Calculated properties

HSE06 run on Ba6ZnIn3Ge4 (space group C2) finished: mean density of states in a window of roughly ±0.4 eV centred on EF = 0.345 states/eV per atom
PBEsol run on hexagonal Fe4LuB (space group P6/mmm), substitutional phosphorus on the boron site, site fraction 1/6 finished: mean density of states in a window of roughly ±0.4 eV centred on EF = 0.882 states/eV per atom, near-EF spin polarization = -18.73 %, cell spin magnetic moment = 40.29 μB, max. atomic spin moment ms = 2.282 μB
PBEsol run on MgSc2Au4Al (space group R-3m), Sn substituting for Mg, 1 in 4 finished: mean density of states in a window of roughly ±0.4 eV centred on EF = 0.434 states/eV per atom
HSE06 run on LaIr3Pt2 (space group P6/mmm) finished: mean density of states in a window of roughly ±0.4 eV centred on EF = 0.548 states/eV per atom
r²SCAN run on rhombohedral Al3NiPt2 (space group R3m), neutral platinum vacancy (next to 5 Al and 3 Ni), 24 atoms per supercell finished: mean density of states in a window of roughly ±0.4 eV centred on EF = 0.519 states/eV per atom
r²SCAN run on tetragonal Sn4TaTi (space group I4/mcm), substitutional zirconium on the tantalum site, site fraction 1/4 finished: mean density of states in a window of roughly ±0.4 eV centred on EF = 0.627 states/eV per atom
vdW-DF2 run on rhombohedral CoIrSr2 (space group R3m) finished: mean density of states in a window of roughly ±0.4 eV centred on EF = 0.877 states/eV per atom, near-EF spin polarization = -37.47 %, max. atomic spin moment ms = 1.195 μB
PBEsol+SOC run on orthorhombic NiCo3Pd2Ir2Si4 (space group Fmm2) finished: mean density of states in a window of roughly ±0.4 eV centred on EF = 0.913 states/eV per atom